DFT results

1. reaction [Ce(C₃H₂O₄)₂(H₂O)₄]⁻(aq) + C₃H₂O₄²⁻(aq) ⇌ [Ce(C₃H₂O₄)₃(H₂O)₂]³⁻(aq) + 2 H₂O, ligand, in any protonation state: malonate: ωB97M-V/SMD//B3LYP-D4 with no outer waters (remark: this method missed its lab check; the method's mean absolute error on like measurements is 9.3 log units) lg K for complex formation at 25 °C 6.1, standard free energy of reaction (ΔG°_r, 25 °C) -34.7 kJ/mol
2. Ga on Si's site near the interface of Si3N4 on the polar faces of GaN, 5.0 Å into the amorphous Si3N4 from interface 2, the N face, (000-1), of GaN against Si3N4, at a site bonded to 4 N: HSE06 (remark: one site in one model; this method missed its lab check) defect transition level (0/-1) above EV of GaN 2.15 eV, CTL (0/-1) depth below the GaN CBM 1.06 eV, thermodynamic charge-state transition energy (0/-1) measured from the valence band top of amorphous Si₃N₄ 1.73 eV, trap level (0/-1) below EC of a-Si₃N₄ 2.72 eV
3. CuCl₂ (001) surface, reaction Cu(Me2amd)* + Cl* + H(Me2amd)(g) → Cu(Me2amd)2* + HCl(g) (Me2amd = N,N'-dimethylacetamidinate) at a top Cu atom (originally bonded to 4 Cl), simulation cell with a 1.67 nm² cross-section parallel to the surface: rev-vdW-DF2//r²SCAN+rVV10 (remark: not checked against measurements; a ligand is more a radical than an anion; a lower magnetic state may exist; a state is an ion pair, not a neutral adsorbed molecule; a state may be metastable; an electron also moves, which the equation doesn't show; its electronic state is in doubt) reaction energy ΔE for taking up the ligand -0.19 eV
4. Hf-site In near the a-HfO₂/a-InGaZn₄O₇ interface, within a-HfO₂, 2.0 Å beyond interface 2, first shell of 8 O: HSE06 (remark: one site in one model; the glass itself may hold the carrier; includes a wider rearrangement of the stack; involves a charge at which the stack's own anions bond to each other; not converged with the cell's size; this method missed its lab check; includes rebonding) mass-weighted displacement ΔQ between charge states +1 and 0 30.5 amu^½ Å
5. reaction Ru(dmbd)(CO)3* → Ru(dmbd)(CO)2* + CO* on Ru(0001) precovered with 3.8 NH per nm², 1.59 nm² cell, dmbd: 2,3-dimethylbutadiene: harmonic transition-state theory on r²SCAN+rVV10//rev-vdW-DF2 (remark: the same calculation in rev-vdW-DF2 missed its lab check on clean surfaces' barriers; a ligand is bound by another atom than usual; may be too fast, as any rise to the separated fragments isn't counted) log10(k1/s⁻¹), forward step, T = 200 °C 10.3, log10(k1/s⁻¹), forward step, T = 300 °C 10.8, log10(k1/s⁻¹), forward step, T = 400 °C 11.1
6. amorphous In-Ga-Zn oxide (In:Ga:Zn = 1:2:1), O vacancy holding one H (charge +1): r2SCAN (remark: not checked against measurements; a learned potential made the glass; without the cell's charged background, about 0.2 eV higher per unit of positive charge; with the core hole its sign may differ; some sites include a lasting rearrangement of the glass) initial-state ΔEB(O 1s) (mean for the defect's O neighbors within 4 Å, referenced to the same atoms in the defect-free cell, averaged over 24 sites) 0.10 eV, initial-state O 1s binding energy shift (averaged over O atoms within 4 Å of the defect, relative to the same atoms in the defect-free structure, minimum of 24 sites) -0.10 eV, highest of 24 per-site averages of the initial-state O 1s XPS binding energy shift for oxygen within 4 Å of the defect, with respect to the same atoms in its absence 0.26 eV
7. lead-doped 4H-SiC (P6_3mc) with [Pb_C] = 7.6×10²⁰ cm⁻³ (1.56% of that sublattice), periodically repeated neutral dopants, h site coordinated by 4 Si, r2SCAN lattice constants of the pristine host, site symmetry 3m, no SOC: r2SCAN (remark: the same calculation in HSE06 missed its lab check; another form is close in energy, and other methods may prefer it; other states lie between the host-like edges) computed doping-induced band gap change between the host-like band edges 0.107 eV
8. C-doped InAlP₂ (P-4m2, 6.25% of In sites substituted, 6.8×10²⁰ cm⁻³), chemically ordered alloy, neutral supercell dopants, host r2SCAN lattice constants, m site symmetry, SOC neglected: r2SCAN (remark: not checked against measurements; another form is close in energy, and other methods may prefer it) C share of the CB edge 1.3 %, CBM exchange splitting ΔEex (minority − majority) -0.012 eV
9. indium gallium oxide (amorphous, 2 In per 1 Ga), 14 O atoms (those within 4 Å of the defect) at an O vacancy holding one H (charge -1; as H on metal; the missing O was bonded to 1 In and 2 Ga; nearest metals Ga at 1.7 Å, Ga at 1.9 Å, In at 1.9 Å, In at 3.2 Å and In at 3.3 Å): r2SCAN (remark: not checked against measurements; a learned potential made the glass; it may ionize in a larger cell; metals trap two of the electrons, and in HSE06 such forms are almost never as stable as charge +1; without the cell's charged background, about 0.2 eV higher per unit of positive charge) average initial-state O 1s core-level binding energy shift relative to the same atoms in the defect-free structure -0.06 eV
10. gas-phase silylation Co(Me-amd)2 + SiH4 → Co(Me-amd)(SiH3) + HMe-amd, HMe-amd: N,N'-dimethylacetamidine, Me-amd: N,N'-dimethylacetamidinate: ωB97M-V//ωB97X-D3(BJ) (remark: not checked against measurements) ΔH of reaction at 298 K 117.6 kJ/mol, ΔG_rxn (100 °C, 1 bar) 93.0 kJ/mol, ΔG_rxn (200 °C, 1 bar) 85.8 kJ/mol, ΔG_rxn (300 °C, 1 bar) 78.6 kJ/mol, ΔG_rxn (400 °C, 1 bar) 71.3 kJ/mol
11. SiH₂I₂* dissociation into SiHI₂* and H* on Si-terminated CoSi₂(111) with 6.3 preadsorbed I atoms per nm², 1.12 nm² of surface per periodic cell: rev-vdW-DF2 (remark: this method missed its lab check on clean surfaces' barriers; the layer rearranges into a lower form than its reference; the layer has a lower arrangement that the search missed) reverse reaction barrier with respect to separately adsorbed products 0.96 eV
12. bare surface of noncrystalline InGaZnO₄, etch step (*Br)(*O)2ZnBr → the surface without it + ZnBr2(g) (ZnBr2 leaving; once the site has reacted with 2 HBr), at the Zn that starts bonded to O at 1.92, O at 2.03, Br at 2.33 and Br at 2.63 Å, whose 1.92 Å bond breaks, whose 2.03 Å bond breaks, 1.16 nm² cell: HSE06-D3(BJ)//r²SCAN+rVV10 (remark: not checked against measurements; one patch of a glass that a learned potential made; other bonds change too) ΔE_rxn (to separated products) 2.23 eV, desorption energy of the gas-phase product 1.71 eV
13. baddeleyite (zirconium(IV) oxide), substitutional C impurity at the O site adjacent to a substitutional Ca impurity at the Zr site, charge -1, at a 3-fold site of O, C1 symmetry, local vibrational mode: the only one, mainly a stretch of O-C: r2SCAN proportion of the vibrational mode's kinetic energy localised on the carbon of the defect 0.67, normalized kinetic energy distribution (KED) weight in the mode for a neighboring O atom 1.44 Å away from the defect's C 0.29
14. HfO₂ film on the GaN(0001) substrate, N atom (bonded to 3 Ga at 1.90 to 1.92 Å and 1 Hf at 2.61 Å; 0.0 Å from the defect's centre; 0.9 Å into the GaN from the interface at the N face (000-1) of GaN) at an N dangling bond (backed by three Ga) (charge -1; 0.9 Å into the GaN from the interface at the N face (000-1) of GaN) in a stack: HSE06 (remark: one small model of the interface) ground-state IAO charge of N -0.92 e
15. H-terminated Si₀.₅Ge₀.₅(100)-(2×1) (one H per dimer atom), band of the rock of CH3 bonded to N (mixed with the rock of CH3 bonded to C; the higher in wavenumber of 2 such; 3 modes per cell) at the reacting site after the step Si-H* + Hf(NEtMe)4 → Si-Hf(NEtMe)3* + HNEtMe, cell covering 1.2 square nanometres: r²SCAN+rVV10 (remark: not checked against measurements; one random arrangement of the alloy; the product may have lower forms) absolute IR intensity A per cell (E-field perpendicular to the surface) 12 km/mol
16. Sc on Al's site in a stack of amorphous Al2O3 between Mo(110) electrodes with 6.2 more O per nm², 2.4 Å from the electrode's outer plane at interface 1, at a site bonded to 5 O, 8.9×10¹³ per cm²: r2SCAN (remark: one site in one model; only its sign was checked against measurements) change in n-type Schottky barrier height, ΔSBH_n (positive with rising EWF) 0.05 eV
17. Al₂O₃/Si(001), O atom (bonded to 3 Al at 1.82 to 2.15 Å; 4.8 Å from the defect's centre; 6.5 Å into the amorphous Al2O3 from the interface) at an O vacancy (charge 0; 3.8 Å into the amorphous Al2O3 from the interface) in a stack: HSE06 ΔSCF (remark: atoms' shifts narrowly missed their lab check; one small model of the interface; includes a wider rearrangement of the stack; not converged with the cell's size) O 1s CLS vs. the same atom with the defect absent 1.16 eV
18. an adatom of Ga on free-standing monolayer 2H-MoTe2: rev-vdW-DF2 (remark: not checked against measurements) binding energy of the free neutral atom to the sheet (positive if bound) 1.31 eV
19. the gas-phase ligand exchange Hf(N(CH3)2)4 + Al(CH3)3 → Hf(N(CH3)2)3(CH3) + Al(N(CH3)2)(CH3)2: collision-limit rate theory on ωB97M-V//ωB97X-D3(BJ) (remark: not checked against measurements; no saddle was found, and the real rate may be far lower; one step's saddle wasn't found in DFT; the pair may be trapped as a complex) decadic logarithm of an upper limit on the probability that a collision results in reaction at 100 °C in the high-pressure limit -0.8, decadic logarithm of an upper limit on the probability that a collision results in reaction at 200 °C in the high-pressure limit -0.6, decadic logarithm of an upper limit on the probability that a collision results in reaction at 300 °C in the high-pressure limit -0.5, decadic logarithm of an upper limit on the probability that a collision results in reaction at 400 °C in the high-pressure limit -0.4
20. polar orthorhombic (Pca21) ZrO2 with Zn on 3.12% of the cation sites and compensating vacancies on 1.56% of the O sites, clamped to the polar phase's (111) plane at 0% biaxial strain, in its own lowest orientation, one quasi-random Zr31ZnO63 cell: r2SCAN (remark: not checked against measurements) smallest pseudocubic lattice constant 5.072 Å, intermediate pseudocubic lattice constant 5.107 Å, length of the longest pseudocubic cell edge 5.287 Å
21. reaction Ti(N(CH3)2)3(Cp)* → Ti(N(CH3)2)2(Cp)* + N(CH3)2* on Si-terminated C54-TiSi2(111) precovered with 8.8 Cl per nm², 1.82 nm² of surface per periodic cell: harmonic transition-state theory on rev-vdW-DF2 (remark: this method missed its lab check on clean surfaces' barriers; the surface itself rearranges; the layer rearranges into a lower form than its reference; an adsorbed state may be short-lived; counts from the reactant's rearranged layer; the top may be too high, as its layer is in a higher form than the reactant's; may include a further rebuilding of the surface; may be too fast, as any rise to the separated fragments isn't counted) log10(k1/s⁻¹), forward step, T = 200 °C 0.0, log10(k1/s⁻¹), forward step, T = 300 °C 1.8, log10(k1/s⁻¹), forward step, T = 400 °C 3.1
22. N₂H₄* decomposition to 2 NH₂* on the acetylacetonate-covered Mo(110) surface (2.3 ligands/nm²), 1.75 nm² cell, acac: acetylacetonate: rev-vdW-DF2 (remark: the layer has a lower arrangement that the search missed) N–N separation in the transition state of the bond undergoing scission 1.84 Å, ν_imag of the transition state (magnitude, slab frozen) 542 cm⁻¹, net Bader charge of the adsorbate at the transition state -0.17 e, ZPVE correction to the forward barrier height -0.12 eV
23. bixbyite-phase In₂O₃(111) after hydroxylation, with 3.4 OH/nm² in bridging positions, surface In atom (bonded to 5 O, and to N of the adsorbate; 1.3 Å below the adsorbate-free surface's top heavy atom; one of 2 alike) beside the adsorbed product of the step OH* + NH3 → NH2* + H2O, coverage 0.56 × 10¹⁴ cm⁻²: r²SCAN+rVV10 (remark: the product may have lower forms) minimum In–O bond length 2.16 Å, maximum bond distance r_max(In–O) 2.30 Å, bond length between surface In and adsorbate N 2.31 Å
24. gas-phase reaction AlF₂I + HI → AlFI₂ + HF: r²SCAN-D4//ωB97X-D3(BJ) (remark: the same calculation in ωB97M-V missed its lab check on activation energies; the saddle lies below the separated products) 298 K activation enthalpy for the singlet channel measured from the separated-reactant asymptote -16.2 kJ/mol
25. oxygen-vacancy–nitrogen complex near the interface of Al₂SiO₅-capped GaN(0001), depth 0.8 Å in a-Al₂SiO₅ from interface 1 with the Ga face (0001) of GaN: HISS (remark: one site in one model; not checked against measurements) energy gain on capture of a free N atom (positive if bound) without change of the charge state +1 2.92 eV, energy gain on capture of a free N atom (positive if bound) without change of the charge state 0 5.28 eV, BE w.r.t. free N atom (positive = bound, EF at GaN CB edge) 6.69 eV
26. O vacancy holding one H in amorphous In-Sb oxide (In:Sb = 5:1), site mean: DD-PBE0 (remark: a learned potential made the glass; not checked against measurements; leaves out levels buried in the valence band, so may be too shallow; some of its traps are shallow in r2SCAN, and may ionise in a larger cell) filled KS defect level referenced to the conduction-band minimum, charge -1 -1.52 eV
27. clean (101) face of TiO₂ in the anatase structure, O atom (bonded to N) of intact adsorbed N2O, coverage 0.86 × 10¹⁴ cm⁻²: r²SCAN ΔSCF on r²SCAN+rVV10 geometries (remark: not checked against measurements; less sure, as electrons probably drifted into a level that the hole pulls down) O 1s binding energy shift relative to O bonded to N in gas-phase N₂O -1.00 eV, screening contribution to the O 1s binding energy shift with respect to O bound to N in gaseous N₂O -1.80 eV
28. INT3 of HF₂⁻ attack on the Si-O bond of the SiF₃-OSi(OH)₃ cluster model of SiO₂ in aqueous solution, 2 further explicit waters, etchant at 1 mol/L, associative path; at this point: adduct: ωB97M-V/SMD//B3LYP-D4 Wiberg bond index of the Si–O bond to the leaving group 0.36, intrinsic atomic orbital (IAO) charge on the Si center 2.01 e, leaving O atom charge (IAO) -0.86 e
29. gas-phase abstraction Sc(Me-amd)3 + H → Sc(CH3NC(CH3)NCH2)(Me-amd)2 + H2, Me-amd: N,N'-dimethylacetamidinate: r²SCAN-D4//ωB97X-D3(BJ) (remark: the same calculation in ωB97M-V missed its lab check on transition metals' reaction enthalpies) ΔH of reaction at 298 K -92.6 kJ/mol
30. 4H-SiC (P63mc), S on Si's site, 4H polytype, charge -1, spin 1/2, on the quasi-cubic site of Si, about Cs symmetry, nucleus: C with 3 Si at 1.86 to 1.88 Å and 1 S at 1.92 Å, with the most spin, mean of 2 alike: r²SCAN on HSE06 geometries site spin magnetisation (Voronoi-cell integration) 0.196 electrons
31. GB diffusion of Ru in the Σ5 (210)[001] symmetric tilt GB of fcc Ir: PBEsol (remark: the same calculation in r2SCAN missed its lab check; not relaxed in its magnetic state) activation energy in the easiest direction minus the bulk value -1.87 eV, difference between grain-boundary and bulk activation energies plus segregation energy (lowest-barrier direction) -1.89 eV
32. ZrSi2 (Cmcm), interstitial Sb: PBEsol on r²SCAN geometries (remark: not checked against measurements; it pushes an atom of Si off its site) heat of solution of Sb from bulk antimony 4.04 eV